When O12 Pd1 Rb2 Te3 in R-3m is calculated with r2SCAN, the shortest Te–O bond length is 1.89 angstrom, the shortest Pd–O bond length is 1.99 angstrom and the shortest Rb–O bond length is 2.99 angstrom.
When hexagonal La(OH)3 is calculated with r2SCAN shifted to the HSE06 gap, the refractive index perpendicular to the c axis at 589 nm is 1.75 and the RI at 589 nm (along c) is 1.78. When La(OH)3 (P63/m) is measured, the refractive index is 1.74 (at 589 nm, in the basal plane) and the refractive index is 1.768 (at 589 nm, along c).
When Ag3 Cu2 Y3 in P-62m is calculated with r2SCAN, the bulk elastic modulus is 75 GPa.
We ran r2SCAN+rVV10 on SrPtBi3 in Pmn21 and found that its unscreened Drude plasma frequency ħω_p is 3.55 eV, its lowest unscreened intraband plasma energy over electric-field directions is 3.29 eV, its lowest-energy plasmon is 11.51 eV, its αs (opaque sample) is 44 %, its fraction of daylight transmitted by a 10-nm-thick film is 26 % and its bandwidth of hyperbolic dispersion is 0.00 eV.